When one Cl atom on free-standing graphene with a six-atom hole (one ring) whose 6 rim atoms are replaced by N is calculated with RPBE-D3(0) on r2SCAN+rVV10 geometries (remark: r2SCAN+rVV10 missed the one such barrier measured; partly strain, at r2SCAN+rVV10's lattice constant), the energy relative to an adatom on the pristine sheet (at the transition state for passing through) is 1.13 eV.